Computed values

Crystal & Space group & Theory & Remark & Effective mass of electrons [mₑ] \\
\hline
MgCdZn2Se4 & Pmm2 & r2SCAN & - & 0.14 \\
monoclinic Ca₄PAsI₂ & P2/m & HISS+SOC & doubtful & 0.42 \\
triclinic Mg₃CdHg₂Se₂Te₄ & P1 & r²SCAN+D3(BJ) & - & 0.14 \\
monoclinic Ba₂SnS₃ & C2/c & optB86b-vdW & - & 0.71 \\
tetragonal AuLiCuPSe₄ & I-4 & HSEsol & - & 0.16 \\
La2SeF2Cl2 & R-3m & optB88-vdW & - & 1.09 \\
orthorhombic Ba₃Br₂Cl₄ & Amm2 & PBEsol & - & 0.62 \\
monoclinic CaTl₂Br₄ & C2/m & r2SCAN & - & 0.54 \\
orthorhombic ScZnRhO₄ & Imma & r2SCAN & - & 0.59 \\
monoclinic CsAgLi₂Sn₂S₄ & Cm & r2SCAN & - & 0.71 \\
cubic Ca₆ZrSe₈ & Fm-3m & r2SCAN & - & 0.68 \\
Sr2Na2AsPO8 & Amm2 & M11-L & - & 0.51 \\
rhombohedral ordered Mg₀.₂₅Cd₀.₇₅S₀.₅Se₀.₅ & R3m & r2SCAN & - & 0.23 \\
Pb2HgO2I2 & C2/m & r²SCAN+rVV10 & - & 0.45 \\
orthorhombic Sr₃SnSe₄ & Cmmm & PBEsol & doubtful & 0.28 \\
triclinic ordered AgZnAl₀.₅Ga₀.₅S₃ & P1 & r²SCAN+D4 & - & 0.22 \\
Ca2SiSe2S2 & Cc & r2SCAN & - & 0.64 \\
tetragonal Ba₃PdO₄ & I4/mmm & r²SCAN+rVV10 & doubtful & 0.58 \\
MgCa2S3 & Immm & PBEsol & doubtful & 0.42 \\
orthorhombic ordered Cs₀.₅Rb₀.₅Li₂Bi & Pmm2 & r2SCAN & - & 0.17 \\
orthorhombic BeZn₃S₂TeSe & Amm2 & PBEsol+U & - & 0.21 \\
Ge2SeS & Cm & r²SCAN+rVV10 & doubtful: the gap is so narrow that the bands may be inverted & 0.30 \\
monoclinic ordered GaBr₀.₂₅Cl₀.₇₅ & Cm & r²SCAN+D3(BJ) & doubtful: it relaxed to a cell whose proportions differ from the given one's by over 8% & 0.17 \\
monoclinic ordered AgAlS₀.₅Se₁.₅ & C2 & r²SCAN+rVV10 & - & 0.19 \\